{"compound": "Si(100)-2×1 fully covered by H–Si–Si–NH2 dimers with the same orientation along the row", "system": "tetrakis(ethylmethylamido)hafnium adsorbed, 1.18 nm² periodic slab model", "method": "transition-state theory on r²SCAN+rVV10", "remark": "not checked against measurements; crowded by its periodic images", "Arrhenius activation energy of molecular desorption at 250 °C [eV]": 0.87, "log₁₀ of the Arrhenius prefactor for desorption of the intact molecule, in s⁻¹, at 250 °C": 21.2, "log10 k_des (k_des in s⁻¹) for desorption of the intact molecule at 150 °C": 10.7, "log10 k_des (k_des in s⁻¹) for desorption of the intact molecule at 250 °C": 12.7}
{"compound": "bare Mo(110)", "system": "MoOF4 adsorbed on a full inhibitor layer of acetic acid (bound by AcOH → C2H3O* + O* + ½ H2; 3.9 per nm²), 1.54 nm² cell", "method": "transition-state theory on r²SCAN+rVV10", "remark": "not checked against measurements; with estimated vibrations", "Arrhenius activation energy of molecular desorption at 400 °C [eV]": 1.87, "log10 k_des (k_des in s⁻¹) for desorption of the intact molecule at 250 °C": -0.8, "log10 k_des (k_des in s⁻¹) for desorption of the intact molecule at 400 °C": 3.2, "log10 k_des (k_des in s⁻¹) for desorption of the intact molecule at 550 °C": 5.7}
{"compound": "clean (0001) facet of Co", "system": "MoO2Cl2 adsorbed on a full inhibitor layer of butylphosphonic acid (bound by BuPO3H2 → PC4H10O3* + ½ H2; 5.4 per nm²), less one molecule per cell,, 1.47 nm² periodic slab model", "method": "transition-state theory on r²SCAN+rVV10", "remark": "not checked against measurements; it binds more strongly between the inhibitors; rates may be too high at low temperature; with estimated vibrations", "Arrhenius activation energy of molecular desorption at 400 °C [eV]": 0.50, "log₁₀ of the Arrhenius prefactor for desorption of the intact molecule, in s⁻¹, at 400 °C": 16.4, "log10 k_des (k_des in s⁻¹) for desorption of the intact molecule at 250 °C": 11.6, "log10 k_des (k_des in s⁻¹) for desorption of the intact molecule at 400 °C": 12.7}
{"compound": "clean TiN(100)", "system": "Mo(CO)6 adsorbed on a full inhibitor layer of thiophene (bound by thiophene → C4H3S* + ½ H2; 3.9 per nm²), less one molecule per cell,, 1.78 nm² periodic slab model", "method": "transition-state theory on optB88-vdW//r²SCAN+rVV10", "remark": "not checked against measurements; with estimated vibrations", "Arrhenius activation energy of molecular desorption at 250 °C [eV]": 1.14, "log10 k_des (k_des in s⁻¹) for desorption of the intact molecule at 150 °C": 5.3, "log10 k_des (k_des in s⁻¹) for desorption of the intact molecule at 250 °C": 7.9, "log10 k_des (k_des in s⁻¹) for desorption of the intact molecule at 350 °C": 9.7}
{"compound": "a-HfO2 (6.7 OH/nm²)", "system": "H2O adsorbed on a full inhibitor layer of 1-octanethiol (bound by OctSH + OH* → C8H17S* + H2O; 4.2 per nm²), 1.19 nm² periodic slab model", "method": "transition-state theory on ωB97M-V//r²SCAN+rVV10", "remark": "r2SCAN+rVV10 missed its lab check on layers' densities and losses; one patch of a glass that a learned potential made", "Arrhenius activation energy of molecular desorption at 250 °C [eV]": 1.07, "log10 k_des (k_des in s⁻¹) for desorption of the intact molecule at 150 °C": 4.0, "log10 k_des (k_des in s⁻¹) for desorption of the intact molecule at 250 °C": 6.4, "log10 k_des (k_des in s⁻¹) for desorption of the intact molecule at 350 °C": 8.0, "log10 k_des (k_des in s⁻¹) for desorption of the intact molecule at 450 °C": 9.2}
{"compound": "clean (0001) facet of Ru", "system": "TiBr4 adsorbed on a full inhibitor layer of (dimethylamino)trimethylsilane (bound by SiMe3(NMe2) → SiC5H14N* + ½ H2; 1.9 per nm²), less one molecule per cell,, 1.57 nm² periodic slab model", "method": "transition-state theory on optB88-vdW//r²SCAN+rVV10", "remark": "not checked against measurements; with estimated vibrations", "Arrhenius activation energy of molecular desorption at 400 °C [eV]": 3.72, "log10 k_des (k_des in s⁻¹) for desorption of the intact molecule at 250 °C": -18.3, "log10 k_des (k_des in s⁻¹) for desorption of the intact molecule at 400 °C": -10.3, "log10 k_des (k_des in s⁻¹) for desorption of the intact molecule at 550 °C": -5.2}
{"compound": "dried amorphous SiO2, with strained, exposed Si and 1.4 free OH per nm²", "system": "methoxo(methyl)bis(methylcyclopentadienyl)hafnium adsorbed, 1.45 nm² cell", "method": "transition-state theory on HSE06-D3(BJ)//r²SCAN+rVV10", "remark": "not checked against measurements; one patch of a glass that a learned potential made; the slab has a lower form", "Arrhenius activation energy of molecular desorption at 250 °C [eV]": 2.06, "log10 k_des (k_des in s⁻¹) for desorption of the intact molecule at 150 °C": -2.7, "log10 k_des (k_des in s⁻¹) for desorption of the intact molecule at 250 °C": 2.0, "log10 k_des (k_des in s⁻¹) for desorption of the intact molecule at 350 °C": 5.2, "log10 k_des (k_des in s⁻¹) for desorption of the intact molecule at 450 °C": 7.5}
{"compound": "clean (110) facet of W", "system": "MoCl5 adsorbed on a full inhibitor layer of octylphosphonic acid (bound by OctPO3H2 → PC8H18O3* + ½ H2; 5.4 per nm²), less one molecule per cell,, 1.48 nm² periodic slab model", "method": "transition-state theory on r²SCAN+rVV10", "remark": "not checked against measurements; the adsorbed precursor is ionized, so this holds only at about one per cell; the reference layer relaxed to a lower form; with estimated vibrations", "Arrhenius activation energy of molecular desorption at 400 °C [eV]": 1.47, "log₁₀ of the Arrhenius prefactor for desorption of the intact molecule, in s⁻¹, at 400 °C": 16.8, "log10 k_des (k_des in s⁻¹) for desorption of the intact molecule at 250 °C": 2.7, "log10 k_des (k_des in s⁻¹) for desorption of the intact molecule at 400 °C": 5.9, "log10 k_des (k_des in s⁻¹) for desorption of the intact molecule at 550 °C": 7.8}